Calculated properties

compound & space group & functional & B$_0$ [GPa] \\
\hline
Ca1 In2 P2 & P6$_3$/mmc & r2SCAN & 60 \\